Computed values

crystal	case	functional	remark	smallest bonded Ta–Ta distance [Å]	longest Ta–Ta bond length [Å]	surface–adsorbate Ta–Si bond length [Å]	surface–adsorbate Ta–I bond length [Å]
bare Ta(110)	surface Ta atom (bonded to 10 Ta, and to Si and I of the adsorbate; 0.1 Å above the adsorbate-free surface's top heavy atom) beside reacted SiH2I2 (split into SiH (on Ta), H (on Ta) and 2 × I (on Ta)), coverage 0.81 per nm²	r²SCAN+rVV10	other products may be lower	2.87	3.34	2.71	3.05